DFT results

| Formula | Symmetry | Method | Magnetic moment per atom [μB per atom] |
|---|---|---|---|
| Cu2Ca2Si3 | Cmcm | r2SCAN meta-GGA | 0.0 |